DFT results

Compound & Space group & Case & Theory & Result \\
\hline
BO2SeY & Cmc2_1, No. 36 & N-for-O substitution, at (0, 0.03, 0.08) on Wyckoff site 4a, growth optimized to form this defect & r2SCAN with HSE06 band edges & formation energy with Fermi level in mid gap 0.90 eV \\
F6HgNa3 & R3, No. 146 & - & DFT-r2SCAN & field gradient Vzz (Hg) 1.08 ×10²¹ V/m²; field gradient's asymmetry (Hg) 0.00; quadrupole coupling size (Hg) 10.1 MHz; highest NQR line (Hg) 5.06 MHz \\
BiF7K3 & Cm, No. 8 & - & DFT-r2SCAN & electron density of states mass 10 m_e; effective density of conduction states at 300 K 8.5e+20 per cm³; hole mass 19 m_e; hole density of states mass 17 m_e; effective density of valence states at 300 K 1.7e+21 per cm³; distance to the next valence band of its spin 1.48 eV \\
Ba2IrO4 & I4/mmm, No. 139 & - & DFT-r2SCAN & sizes of spin moments (with spin-orbit coupling, Ir) 0.21 μB \\